Calculated properties

r2SCAN gives Ti4NbGa3 (I4/mmm) a volume of 15.9 Å^3/atom.
r2SCAN gives LiO8Sb3 (P21/c, No. 14) a m_e* along [10−1] of 0.32 m_0, a conduction-band effective mass 29° off the bc-plane normal of 0.36 m_0 and an electron effective mass m_e* along the b direction of 0.40 m_0.
r²SCAN+rVV10 predicts that Cl8Ga2KTl (R-3, No. 148) has a K 3p electron count per atom (filled states) of 6.0, a barycentre of the filled part of the K 3p band referenced to the valence band edge E_v of -11.09 eV, a Tl 6s electron count per atom (filled states) of 2.0, a barycentre of the filled part of the Tl 6s band referenced to the valence band edge E_v of -2.27 eV, a Tl 6p electron count per atom (filled states) of 0.6 and a Ga 4s electron count per atom (filled states) of 0.8.
r2SCAN predicts that BeFr3H5 (I4/mcm, No. 140) has an electron mass m* in the basal (ab) plane of 0.83 m_0 and an electron mass parallel to the c-axis of 0.64 m_0.
r²SCAN+rVV10 shifted to the HSE06 gap gives DyGdI2Se2 (Pmm2, No. 25) a n(0) of 2.29, a high-frequency dielectric constant ε_∞ of 5.23, a real part of the complex refractive index at 589 nm of 2.43, a long-wavelength birefringence of 0.102, a 589 nm birefringence of 0.150 and an Abbe number V_d of 11.
r²SCAN+rVV10 gives LaBi3 (Pm-3m) a La 5d electron count per atom (filled states) of 2.1, a La 4f electron count per atom (filled states) of 0.2, a DOS-weighted average of E − E_F over occupied La 4f states of -1.12 eV, a Bi 6s electron count per atom (filled states) of 1.8, a DOS-weighted average of E − E_F over occupied Bi 6s states of -10.92 eV and a Bi 6p electron count per atom (filled states) of 3.2.
r²SCAN+rVV10 gives Na3Tl2I5 (R-3m) an average QTAIM charge of Na of 0.87 e, an average QTAIM charge of Tl of 0.59 e and an average QTAIM charge of I of -0.76 e.
r2SCAN gives Be2O8P2Pb (P21/c, No. 14) a conduction-band effective mass of 2.90 m_0.
HSE06 predicts that CuS4TiV (Pmma, No. 51) has a calculated band gap E_g of 0.27 eV.
r2SCAN gives AgCu3 (P4/mmm, No. 123) a formation energy of 0.08 eV/atom.
r²SCAN+rVV10 predicts that La6S5 (C2/m, No. 12) has a lanthanum 5d density of states at the Fermi energy per eV per lanthanum atom of 0.78, a lanthanum 4f density of states at the Fermi energy per eV per lanthanum atom of 0.15 and a sulfur 3p density of states at the Fermi energy per eV per sulfur atom of 0.058.
r²SCAN+rVV10 predicts that VOSe (P3m1) has a real relative permittivity (n² − k²) at 633 nm of 6.4 and an imaginary part of the relative permittivity at 633 nm of 6.8.